KBOC (K3B6O10Cl) (space group R3m), free holes | HSE06 + spin-orbit coupling (remark: The holes are so heavy that they may hop rather than move in bands, which the calculation assumes) | Seebeck coefficient (1e+18 cm⁻³ doping, 900 K): 872 μV K⁻¹ | Seebeck coefficient (1e+19 cm⁻³ doping, 900 K): 673 μV K⁻¹ | Seebeck coefficient (1e+20 cm⁻³ doping, 900 K): 475 μV K⁻¹ | Seebeck coefficient (1e+21 cm⁻³ doping, 900 K): 276 μV K⁻¹
In2O7Zn4 (space group P63/mmc), free holes | r2SCAN + spin-orbit coupling (remark: The undoped crystal's own electrons and holes change the coefficient by 10 μV/K or more up to 10¹⁸ per cm³ at 900 K, and the second set's often at heavier doping and lower temperature too. Those values hang on the gap, and on giving electrons and holes the same relaxation time. r2SCAN usually makes a gap too narrow) | Seebeck coefficient (1e+18 cm⁻³ doping, 900 K): 546 μV K⁻¹
GeSeSn4Te4 (space group R3m), free holes | r2SCAN + spin-orbit coupling (remark: The undoped crystal's own electrons and holes change the coefficient by 10 μV/K or more up to 10¹⁸ per cm³ at 300 K, up to 10¹⁹ at 600 K and up to 10²⁰ at 900 K, and the second set's often at heavier doping and lower temperature too. Those values, of which some even have their sign reversed, hang on the gap, and on giving electrons and holes the same relaxation time. r2SCAN usually makes a gap too narrow. HSE06 gives these bands a gap of 0.17 eV) | Seebeck coefficient (1e+18 cm⁻³ doping, 900 K): -15 μV K⁻¹
D024 HfPd3 (space group P63/mmc), conduction electrons | r2SCAN + spin-orbit coupling (remark: The undoped crystal's own electrons and holes change the coefficient by 10 μV/K or more up to 10²¹ per cm³ at 300 K, up to 10²¹ at 600 K and up to 10²¹ at 900 K, and the second set's often at heavier doping and lower temperature too. Those values, of which some even have their sign reversed, hang on the overlap, and on giving electrons and holes the same relaxation time. HSE06 gives these bands no gap) | Seebeck coefficient (1e+18 cm⁻³ doping, 900 K): 8 μV K⁻¹ | Seebeck coefficient (1e+19 cm⁻³ doping, 900 K): 8 μV K⁻¹ | Seebeck coefficient (1e+20 cm⁻³ doping, 900 K): 8 μV K⁻¹
KLiO (space group Cmce), free holes | HSE06 + spin-orbit coupling | Seebeck coefficient (1e+18 cm⁻³ doping, 900 K): 894 μV K⁻¹ | Seebeck coefficient (1e+19 cm⁻³ doping, 900 K): 695 μV K⁻¹ | Seebeck coefficient (1e+20 cm⁻³ doping, 900 K): 497 μV K⁻¹ | Seebeck coefficient (1e+21 cm⁻³ doping, 900 K): 298 μV K⁻¹
CaIn4Ir (space group Pmma), conduction electrons | r2SCAN + spin-orbit coupling (remark: The undoped crystal's own electrons and holes change the coefficient by 10 μV/K or more up to 10²¹ per cm³ at 300 K, up to 10²¹ at 600 K and up to 10²¹ at 900 K, and the second set's often at heavier doping and lower temperature too. Those values, of which some even have their sign reversed, hang on the overlap, and on giving electrons and holes the same relaxation time. HSE06 gives these bands no gap) | Seebeck coefficient (1e+18 cm⁻³ doping, 900 K): 5 μV K⁻¹ | Seebeck coefficient (1e+19 cm⁻³ doping, 900 K): 5 μV K⁻¹ | Seebeck coefficient (1e+20 cm⁻³ doping, 900 K): 5 μV K⁻¹ | Seebeck coefficient (1e+21 cm⁻³ doping, 900 K): 8 μV K⁻¹
Pt3Sb (space group I4/mmm), free holes | r2SCAN + spin-orbit coupling (remark: The undoped crystal's own electrons and holes change the coefficient by 10 μV/K or more up to 10²¹ per cm³ at 300 K, up to 10²¹ at 600 K and up to 10²¹ at 900 K, and the second set's often at heavier doping and lower temperature too. Those values, of which some even have their sign reversed, hang on the overlap, and on giving electrons and holes the same relaxation time. HSE06 gives these bands no gap) | Seebeck coefficient (1e+18 cm⁻³ doping, 900 K): -6 μV K⁻¹ | Seebeck coefficient (1e+19 cm⁻³ doping, 900 K): -6 μV K⁻¹ | Seebeck coefficient (1e+20 cm⁻³ doping, 900 K): -5 μV K⁻¹ | Seebeck coefficient (1e+21 cm⁻³ doping, 900 K): 6 μV K⁻¹
Bi2MgTe4 (space group R-3m), holes | r2SCAN + spin-orbit coupling (remark: The undoped crystal's own electrons and holes change the coefficient by 10 μV/K or more up to 10¹⁸ per cm³ at 300 K, up to 10¹⁹ at 600 K and up to 10²⁰ at 900 K, and the second set's often at heavier doping and lower temperature too. Those values, of which some even have their sign reversed, hang on the gap, and on giving electrons and holes the same relaxation time. r2SCAN usually makes a gap too narrow. HSE06 gives these bands a gap of 0.16 eV) | Seebeck coefficient (1e+19 cm⁻³ doping, 900 K): 1 μV K⁻¹
NiTaTe5 (space group Cmcm), conduction electrons | HSE06 + spin-orbit coupling | Seebeck coefficient (1e+18 cm⁻³ doping, 900 K): -5 μV K⁻¹ | Seebeck coefficient (1e+19 cm⁻³ doping, 900 K): -5 μV K⁻¹ | Seebeck coefficient (1e+20 cm⁻³ doping, 900 K): -5 μV K⁻¹ | Seebeck coefficient (1e+21 cm⁻³ doping, 900 K): -6 μV K⁻¹
B6Ca3Rh8 (space group Fmmm), conduction electrons | r2SCAN + spin-orbit coupling (remark: The undoped crystal's own electrons and holes change the coefficient by 10 μV/K or more up to 10²¹ per cm³ at 300 K, up to 10²¹ at 600 K and up to 10²¹ at 900 K, and the second set's often at heavier doping and lower temperature too. Those values, of which some even have their sign reversed, hang on the overlap, and on giving electrons and holes the same relaxation time. r2SCAN can close a real gap) | Seebeck coefficient (1e+21 cm⁻³ doping, 900 K): 3 μV K⁻¹
Re2SbO6 (space group C2/c), holes | HSE06 + spin-orbit coupling | Seebeck coefficient (1e+18 cm⁻³ doping, 900 K): -4 μV K⁻¹ | Seebeck coefficient (1e+19 cm⁻³ doping, 900 K): -4 μV K⁻¹ | Seebeck coefficient (1e+20 cm⁻³ doping, 900 K): -5 μV K⁻¹ | Seebeck coefficient (1e+21 cm⁻³ doping, 900 K): -8 μV K⁻¹
BaCuAs (space group P63/mmc), electrons | r2SCAN + spin-orbit coupling (remark: The undoped crystal's own electrons and holes change the coefficient by 10 μV/K or more up to 10²⁰ per cm³ at 300 K, up to 10²⁰ at 600 K and up to 10²¹ at 900 K, and the second set's often at heavier doping and lower temperature too. Those values, of which some even have their sign reversed, hang on the overlap, and on giving electrons and holes the same relaxation time. r2SCAN can close a real gap. HSE06 gives these bands a gap of 0.10 eV) | Seebeck coefficient (1e+18 cm⁻³ doping, 900 K): 8 μV K⁻¹ | Seebeck coefficient (1e+19 cm⁻³ doping, 900 K): 6 μV K⁻¹
MoNiP2 (space group P63/mmc), free holes | r2SCAN + spin-orbit coupling (remark: The undoped crystal's own electrons and holes change the coefficient by 10 μV/K or more up to 10²¹ per cm³ at 300 K, up to 10²¹ at 600 K and up to 10²¹ at 900 K, and the second set's often at heavier doping and lower temperature too. Those values, of which some even have their sign reversed, hang on the overlap, and on giving electrons and holes the same relaxation time. r2SCAN can close a real gap. HSE06 gives these bands no gap) | Seebeck coefficient (1e+18 cm⁻³ doping, 900 K): -5 μV K⁻¹ | Seebeck coefficient (1e+19 cm⁻³ doping, 900 K): -5 μV K⁻¹
BiInS2 (space group C2/c), holes | r2SCAN + spin-orbit coupling (remark: The undoped crystal's own electrons and holes change the coefficient by 10 μV/K or more up to 10²¹ per cm³ at 300 K, up to 10²¹ at 600 K and up to 10²¹ at 900 K, and the second set's often at heavier doping and lower temperature too. Those values, of which some even have their sign reversed, hang on the overlap, and on giving electrons and holes the same relaxation time. r2SCAN can close a real gap. HSE06 gives these bands no gap) | Seebeck coefficient (1e+21 cm⁻³ doping, 900 K): -14 μV K⁻¹
Ir4Si5 (space group P21/m), conduction electrons | r2SCAN + spin-orbit coupling (remark: The undoped crystal's own electrons and holes change the coefficient by 10 μV/K or more up to 10²¹ per cm³ at 300 K, up to 10²¹ at 600 K and up to 10²¹ at 900 K, and the second set's often at heavier doping and lower temperature too. Those values hang on the overlap, and on giving electrons and holes the same relaxation time. HSE06 gives these bands no gap) | Seebeck coefficient (1e+18 cm⁻³ doping, 900 K): -3 μV K⁻¹ | Seebeck coefficient (1e+19 cm⁻³ doping, 900 K): -3 μV K⁻¹ | Seebeck coefficient (1e+20 cm⁻³ doping, 900 K): -3 μV K⁻¹
zinc sulfide (ZnS) (space group P3m1), conduction electrons | HSE06 + spin-orbit coupling | Seebeck coefficient (1e+18 cm⁻³ doping, 900 K): -431 μV K⁻¹ | Seebeck coefficient (1e+19 cm⁻³ doping, 900 K): -239 μV K⁻¹ | Seebeck coefficient (1e+20 cm⁻³ doping, 900 K): -88 μV K⁻¹
Ge2Sb2Se5 (space group P-3m1), conduction electrons | HSE06 + spin-orbit coupling | Seebeck coefficient (1e+21 cm⁻³ doping, 900 K): -105 μV K⁻¹
rhombohedral antimony selenide (space group R-3m), conduction electrons | r2SCAN + spin-orbit coupling (remark: The undoped crystal's own electrons and holes change the coefficient by 10 μV/K or more up to 10¹⁸ per cm³ at 300 K, up to 10¹⁹ at 600 K and up to 10¹⁹ at 900 K, and the second set's often at heavier doping and lower temperature too. Those values, of which some even have their sign reversed, hang on the gap, and on giving electrons and holes the same relaxation time. r2SCAN usually makes a gap too narrow. HSE06 gives these bands a gap of 0.19 eV) | Seebeck coefficient (1e+18 cm⁻³ doping, 900 K): 12 μV K⁻¹
cubic cesium calcium bromide, conduction electrons | HSE06 + spin-orbit coupling | Seebeck coefficient (1e+18 cm⁻³ doping, 900 K): -525 μV K⁻¹ | Seebeck coefficient (1e+19 cm⁻³ doping, 900 K): -331 μV K⁻¹ | Seebeck coefficient (1e+20 cm⁻³ doping, 900 K): -176 μV K⁻¹ | Seebeck coefficient (1e+21 cm⁻³ doping, 900 K): -117 μV K⁻¹
lanthanum tritelluride (LaTe3) (space group Cmcm), free holes | r2SCAN + spin-orbit coupling (remark: The undoped crystal's own electrons and holes change the coefficient by 10 μV/K or more up to 10²¹ per cm³ at 300 K, up to 10²¹ at 600 K and up to 10²¹ at 900 K, and the second set's often at heavier doping and lower temperature too. Those values, of which some even have their sign reversed, hang on the overlap, and on giving electrons and holes the same relaxation time. r2SCAN can close a real gap. HSE06 gives these bands no gap) | Seebeck coefficient (1e+18 cm⁻³ doping, 900 K): -6 μV K⁻¹ | Seebeck coefficient (1e+19 cm⁻³ doping, 900 K): -6 μV K⁻¹ | Seebeck coefficient (1e+20 cm⁻³ doping, 900 K): -6 μV K⁻¹ | Seebeck coefficient (1e+21 cm⁻³ doping, 900 K): -8 μV K⁻¹
lithium strontium orthosilicate (Li2SrSiO4) (space group P3121), free holes | HSE06 + spin-orbit coupling (remark: The holes are so heavy that they may hop rather than move in bands, which the calculation assumes) | Seebeck coefficient (1e+18 cm⁻³ doping, 900 K): 882 μV K⁻¹ | Seebeck coefficient (1e+19 cm⁻³ doping, 900 K): 683 μV K⁻¹ | Seebeck coefficient (1e+20 cm⁻³ doping, 900 K): 485 μV K⁻¹ | Seebeck coefficient (1e+21 cm⁻³ doping, 900 K): 289 μV K⁻¹
Bi2Ge3Te6 (space group R-3m), free holes | HSE06 + spin-orbit coupling | Seebeck coefficient (1e+18 cm⁻³ doping, 900 K): 120 μV K⁻¹ | Seebeck coefficient (1e+19 cm⁻³ doping, 900 K): 166 μV K⁻¹ | Seebeck coefficient (1e+21 cm⁻³ doping, 900 K): 115 μV K⁻¹
Ba2F2S3Sn (space group Pnma), conduction electrons | r2SCAN + spin-orbit coupling | Seebeck coefficient (1e+18 cm⁻³ doping, 900 K): -660 μV K⁻¹ | Seebeck coefficient (1e+19 cm⁻³ doping, 900 K): -462 μV K⁻¹ | Seebeck coefficient (1e+20 cm⁻³ doping, 900 K): -266 μV K⁻¹ | Seebeck coefficient (1e+21 cm⁻³ doping, 900 K): -83 μV K⁻¹
triclinic stannous pyrophosphate, conduction electrons | HSE06 + spin-orbit coupling | Seebeck coefficient (1e+21 cm⁻³ doping, 900 K): -55 μV K⁻¹